DFT results

compound & case & theory & remark & result \\
\hline
slab model of the orthorhombic Pca21 ZrO2 (101) surface (free-standing, 8 cation layers) & polar axis c, with 3 × (O replaced by NH) on each face per 37 Å² cell, faces named by its polarization as cut & one-shot HSE06 on r2SCAN+rVV10 orbitals and geometries & not checked against measurements; the film left that phase as it relaxed, and what it became depends on the search; sensitive to the arrangement of H; the k-mesh can miss a band edge & ionisation potential at the positive polar surface 5.24 eV; IP (P⁻ surface) 5.24 eV; EA of the positively polarized surface 0.81 eV; depth of the conduction band minimum below the vacuum level of the negative polar face 0.81 eV; calculated bandgap energy (counting any surface states) 4.42 eV \\
a single Ir adatom at an A step (with a square microfacet), with Ru in every second site of its edge, of Ir(111) & - & GGA-PBEsol & the same calculation in r2SCAN+rVV10 missed its lab check on metal adatoms; the added element's arrangement is assumed & atomic adsorption energy at the ascending step edge, relative to the free atom (negative if bound) -7.896 eV \\